{"compound": "Cu2CdGeSe2S2", "space_group": "C2", "system": "substitutional cobalt on the copper site, growth conditions giving the lowest defect formation energy", "method": "r2SCAN with HSE06 band edges", "remark": "further charges may be stable", "formation energy E_f of the defect with charge +1 for a Fermi level at the top of the valence band [eV]": -0.06, "formation energy E_f of the defect with charge 0 for a Fermi level at the top of the valence band [eV]": 0.84, "formation energy E_f of the defect with charge -1 for a Fermi level at the top of the valence band [eV]": 2.87}
{"compound": "HfO2", "system": "copper diffusing interstitially, polar orthorhombic, q=+2, unpaired electrons: 1", "method": "RPA+ on r2SCAN's orbitals", "remark": "this method missed its lab check", "migration energy barrier in the [0 0 1] direction [eV]": 1.91}
{"compound": "Lu2WO6", "space_group": "P212121", "system": "substitutional chlorine on the oxygen site, 4a site at (0.18, 0.64, 0.82)", "method": "r2SCAN with HSE06 band edges", "(1+/0) defect level above the top of the valence band [eV]": 3.92, "(1+/0) defect level below the bottom of the conduction band [eV]": 1.05}
{"compound": "Cu2Si", "space_group": "Immm", "system": "(011) surface, ending in Cu over Si", "method": "r2SCAN", "work function φ [eV]": 4.23}
{"compound": "AgCu2NbSe4", "space_group": "P-42m", "system": "antisite copper on the silver sublattice, growth conditions giving the lowest defect formation energy", "method": "r2SCAN+rVV10 with HSE06 band edges", "formation energy E_f of the defect with charge 0 for a Fermi level at the top of the valence band [eV]": 0.12}
{"compound": "ordered W0.5Mo0.5O3", "space_group": "Amm2", "method": "r2SCAN", "volume per atom [Å^3/atom]": 14.1}
{"compound": "Al2(CN2)3", "space_group": "R-3c", "system": "substitutional beryllium on the aluminum site", "method": "r2SCAN with HSE06 band edges", "remark": "further charges may be stable", "zero-phonon line energy E_ZPL for capture of an electron by the defect with charge 0 [eV]": 2.74, "lattice relaxation energy for electron capture by the 0 charge state [eV]": 0.77, "average vibrational quantum for electron capture by a centre of charge 0 [meV]": 83, "classical nonradiative multiphonon (NMP) barrier for electron capture in charge state 0 [eV]": 1.27, "luminescence band maximum for radiative capture of an electron by the defect with charge 0 [eV]": 1.98, "photoluminescence linewidth at 300 K for recombination of a conduction-band electron with the defect in charge state 0 [eV]": 0.62}
{"compound": "(10-11)-oriented Ca3Cu2Zn2P4 surface", "space_group": "P-3m1", "system": "top layer Ca (out of CaP), then Cu, P (out of CaP) and P, from the bulk band edges", "method": "HSE06", "electron affinity χ [eV]": 1.68}